Crystal; Space group; Functional; Atomic volume [A^3/atom]
indium tantalum sulfide (In3TaS4); I-43m; PBEsol; 26.1
lead tin mercury selenide (Pb2Sn2HgSe5); Cm; BEEF-vdW; 30.3
scandium indium nitride (Sc2InN3); P-3m1; PET-MAD-S 1.6+D3(BJ) (machine-learned potential); 11.6
titanium tungsten oxide (Ti6WO12); R-3; MS1; 10.6